DFT results

* NbTaO₅ (P2₁/m), +1.2% axial strain in the [010] direction: DFT (PBE) calculated bandgap energy 1.83 eV